## vacuum-separated ZrO₂ (010) slab containing 6 cation planes and constructed from the non-centrosymmetric orthorhombic structure (space group Pca2_1), polar axis c, 2×1 cell, bare surfaces, 1 Ti substituting for Zr per 54 Å² cell, dopants in the second cation layer
r2SCAN on r2SCAN+rVV10 geometries results
remark: not checked against measurements
E_sol vs. TiO₂ (rutile, consumed) and ZrO₂ (monoclinic, released): -0.337 eV per Ti
change in vacuum-level offset upon doping (face nearer the dopants minus far face): -0.19 eV